Calculated properties

[r²SCAN+U] ZnMnF4 (space group C2/c): elastic constant (C46) = 3.0 GPa
[r²SCAN+U+rVV10] NiV2F12 (space group P-1): elastic constant (C11) = 50.7 GPa, elastic constant (C12) = 15.7 GPa, elastic constant (C13) = 11.2 GPa, elastic constant (C22) = 78.3 GPa, elastic constant (C23) = 17.1 GPa, elastic constant (C33) = 41.3 GPa
[r²SCAN+rVV10] C13H14O5 (space group P21): elastic constant (C11) = 24.9 GPa, elastic constant (C12) = 7.0 GPa, elastic constant (C13) = 7.9 GPa, elastic constant (C22) = 38.0 GPa, elastic constant (C23) = 16.2 GPa, elastic constant (C33) = 17.8 GPa
[r²SCAN] La2Cu2Al3 (space group C2/m): elastic constant (C11) = 121 GPa, elastic constant (C12) = 55.0 GPa, elastic constant (C13) = 49.0 GPa, elastic constant (C22) = 140 GPa, elastic constant (C23) = 49.0 GPa, elastic constant (C33) = 127 GPa